1. Zn4CdS3Se2 (R3m): r2SCAN volumetric mass density 5.781 g/cm3, average nearest-neighbor distance ⟨d_NN⟩ 2.590 Å, a-axis length 3.697 Å, cell parameter along the c axis 45.73 Å, average distance from the Zn site to its 6 nearest neighbors 2.593 Å
2. Sc8AsP3Te4 (R-3m): r2SCAN volumetric mass density 4.860 g/cm3, average nearest-neighbor distance ⟨d_NN⟩ 2.729 Å, a-axis length 7.848 Å, cell parameter along the c axis 19.94 Å, average distance from the Te site to its 6 nearest neighbors 2.984 Å
3. ZrMn6GaSi5 (P-6m2): PBEsol volumetric mass density 6.383 g/cm3, average nearest-neighbor distance ⟨d_NN⟩ 2.433 Å, a-axis length 4.904 Å, cell parameter along the c axis 7.883 Å, average first-shell bond length around the Si site 2.491 Å
4. CaSbTe2F (P4/nmm): rev-vdW-DF2 volumetric mass density 5.373 g/cm3, average nearest-neighbor distance ⟨d_NN⟩ 2.698 Å, a-axis length 4.210 Å, cell parameter along the c axis 15.20 Å, average first-shell bond length around the Te site 2.983 Å
5. Ge4SSeTe2 (R3m), R3m atomic arrangement with 10% mixed pairs: r2SCAN volumetric mass density 5.450 g/cm3, average nearest-neighbor distance ⟨d_NN⟩ 2.697 Å, a-axis length 4.027 Å, cell parameter along the c axis 85.51 Å
6. ordered AlSb0.5As0.5 (R-3m): r2SCAN volumetric mass density 3.860 g/cm3, average nearest-neighbor distance ⟨d_NN⟩ 2.580 Å, a-axis length 4.212 Å, cell parameter along the c axis 42.11 Å, average distance from the Sb site to its 4 nearest neighbors 2.634 Å
7. Ag15P4S16Cl3 (I-43d), +3% biaxial strain in the (110) plane: HSE06 volumetric mass density 4.532 g/cm3, average nearest-neighbor distance ⟨d_NN⟩ 2.308 Å, shortest bond length from Cl to its first coordination sphere 2.642 Å, distance from chlorine to the furthest atom in its first coordination sphere 2.691 Å, out-of-plane strain ε_⊥ for the (110) orientation -3.704 %
8. SrMnPb (P4/nmm): PBEsol (remark: not the ground state) volumetric mass density 6.954 g/cm3, average nearest-neighbor distance ⟨d_NN⟩ 3.010 Å, a-axis length 4.693 Å, cell parameter along the c axis 7.583 Å, average distance from the Pb site to its 4 nearest neighbors 2.822 Å
9. Ag3TeO3F3 (R3): r2SCAN volumetric mass density 6.521 g/cm3, average nearest-neighbor distance ⟨d_NN⟩ 2.060 Å, a-axis length 5.958 Å, cell parameter along the c axis 13.82 Å, average distance from the Te site to its 3 nearest neighbors 1.856 Å
10. NiWSb2 (P63/mmc): r2SCAN volumetric mass density 10.77 g/cm3, average nearest-neighbor distance ⟨d_NN⟩ 2.614 Å, a-axis length 3.787 Å, cell parameter along the c axis 12.07 Å, average distance from the Sb site to its 6 nearest neighbors 2.659 Å
11. BaLi4Sb2 (R-3m): r2SCAN volumetric mass density 3.905 g/cm3, average nearest-neighbor distance ⟨d_NN⟩ 2.910 Å, a-axis length 4.773 Å, cell parameter along the c axis 26.42 Å, average first-shell bond length around the Li site 2.984 Å
12. Y3FeInS7 (P63): PBEsol volumetric mass density 4.579 g/cm3, average nearest-neighbor distance ⟨d_NN⟩ 2.449 Å, a-axis length 9.427 Å, cell parameter along the c axis 6.237 Å, average distance from the Y site to its 7 nearest neighbors 2.785 Å
13. Au2In (Pnma): r2SCAN volumetric mass density 14.37 g/cm3, average nearest-neighbor distance ⟨d_NN⟩ 2.818 Å, a-axis length 5.711 Å, unit cell dimension b 4.436 Å, cell parameter along the c axis 9.281 Å, average distance from the Au site to its 12 nearest neighbors 3.053 Å
14. Mn3PdNi4 (I4/mmm): PBEsol volumetric mass density 9.372 g/cm3, average nearest-neighbor distance ⟨d_NN⟩ 2.442 Å, a-axis length 3.533 Å, cell parameter along the c axis 14.37 Å, average distance from the Pd site to its 12 nearest neighbors 2.570 Å
15. Co3Ni3Pt2 (R3m): r2SCAN volumetric mass density 12.54 g/cm3, average nearest-neighbor distance ⟨d_NN⟩ 2.500 Å, a-axis length 4.106 Å, cell parameter along the c axis 20.22 Å, average distance from the Pt site to its 8 nearest neighbors 2.519 Å
16. Y2SiWO8 (I-4): HSE06 volumetric mass density 6.187 g/cm3, average nearest-neighbor distance ⟨d_NN⟩ 1.822 Å, a-axis length 5.035 Å, cell parameter along the c axis 10.96 Å, average distance from the W site to its 4 nearest neighbors 1.790 Å
17. TiGe3 (Cmcm): r2SCAN volumetric mass density 6.582 g/cm3, average nearest-neighbor distance ⟨d_NN⟩ 2.559 Å, a-axis length 3.742 Å, unit cell dimension b 19.00 Å, cell parameter along the c axis 3.771 Å, average distance from the Ti site to its 10 nearest neighbors 2.792 Å
18. PdAu5In2 (Pmm2): r2SCAN volumetric mass density 15.27 g/cm3, average nearest-neighbor distance ⟨d_NN⟩ 2.856 Å, a-axis length 4.753 Å, unit cell dimension b 5.766 Å, cell parameter along the c axis 5.242 Å, average distance from the Pd site to its 12 nearest neighbors 2.930 Å
19. Li3SbO4 (C2/m): PBEsol volumetric mass density 4.540 g/cm3, average nearest-neighbor distance ⟨d_NN⟩ 1.995 Å, a-axis length 9.901 Å, unit cell dimension b 3.049 Å, cell parameter along the c axis 5.140 Å, conventional-cell β 103.1 deg
20. Ru3NiCo3 (R3m): PBEsol volumetric mass density 10.84 g/cm3, average nearest-neighbor distance ⟨d_NN⟩ 2.512 Å, a-axis length 2.573 Å, cell parameter along the c axis 43.19 Å, average distance from the Ni site to its 12 nearest neighbors 2.572 Å
21. Ta3Os (Pm-3n), -0.75% uniaxial strain along [110]: r2SCAN volumetric mass density 17.94 g/cm3, average nearest-neighbor distance ⟨d_NN⟩ 2.641 Å, shortest bond length from Ta to its first coordination sphere 2.567 Å, distance from tantalum to the furthest atom in its first coordination sphere 3.159 Å, average transverse strain 0.249 %
22. Lu5SbBi4 (I4/m): r2SCAN volumetric mass density 10.31 g/cm3, average nearest-neighbor distance ⟨d_NN⟩ 3.072 Å, a-axis length 9.773 Å, cell parameter along the c axis 6.181 Å, average distance from the Lu site to its 6 nearest neighbors 3.091 Å
23. ordered Sc0.625Ga0.375N (C222): HSE06 volumetric mass density 5.295 g/cm3, average nearest-neighbor distance ⟨d_NN⟩ 2.143 Å, a-axis length 6.286 Å, unit cell dimension b 8.664 Å, cell parameter along the c axis 6.288 Å
24. Bi2TeO6 (Aea2): r2SCAN volumetric mass density 8.787 g/cm3, average nearest-neighbor distance ⟨d_NN⟩ 2.046 Å, a-axis length 5.384 Å, unit cell dimension b 16.70 Å, cell parameter along the c axis 5.394 Å, average distance from the Te site to its 6 nearest neighbors 1.930 Å
25. ordered In0.5Al0.5Sb (P3m1): HSE06 volumetric mass density 4.992 g/cm3, average nearest-neighbor distance ⟨d_NN⟩ 2.714 Å, a-axis length 4.478 Å, cell parameter along the c axis 7.382 Å, average distance from the Sb site to its 4 nearest neighbors 2.752 Å
26. Ac2SiCl2 (P-3m1): rev-vdW-DF2 volumetric mass density 5.905 g/cm3, average nearest-neighbor distance ⟨d_NN⟩ 3.083 Å, a-axis length 4.680 Å, cell parameter along the c axis 8.199 Å, average distance from the Cl site to its 3 nearest neighbors 3.055 Å
27. BaOsGeO6 (P-31c): r2SCAN volumetric mass density 6.323 g/cm3, average nearest-neighbor distance ⟨d_NN⟩ 1.998 Å, a-axis length 5.177 Å, cell parameter along the c axis 11.23 Å
28. La3Cu4Si4 (I-43m): PBEsol volumetric mass density 6.278 g/cm3, average nearest-neighbor distance ⟨d_NN⟩ 2.532 Å, a-axis length 7.455 Å, average distance from the Si site to its 4 nearest neighbors 2.410 Å
29. TlPb2F5 (I4/mmm): rev-vdW-DF2 volumetric mass density 7.955 g/cm3, average nearest-neighbor distance ⟨d_NN⟩ 2.427 Å, a-axis length 4.702 Å, cell parameter along the c axis 13.48 Å, average distance from the Tl site to its 12 nearest neighbors 3.092 Å
30. CdBiP (C2): r2SCAN volumetric mass density 6.942 g/cm3, average nearest-neighbor distance ⟨d_NN⟩ 2.505 Å, a-axis length 4.824 Å, unit cell dimension b 11.76 Å, cell parameter along the c axis 6.360 Å, conventional-cell β 110.9 deg
31. Ni2CuSn (Pmmn): r2SCAN volumetric mass density 9.597 g/cm3, average nearest-neighbor distance ⟨d_NN⟩ 2.547 Å, a-axis length 4.296 Å, unit cell dimension b 5.435 Å, cell parameter along the c axis 4.441 Å, closest interatomic contact involving tin 2.586 Å
32. FeZn2InN (P4/mmm): PBEsol (remark: not the ground state) volumetric mass density 7.662 g/cm3, average nearest-neighbor distance ⟨d_NN⟩ 2.158 Å, a-axis length 4.352 Å, cell parameter along the c axis 3.609 Å, average distance from the Zn site to its 2 nearest neighbors 2.176 Å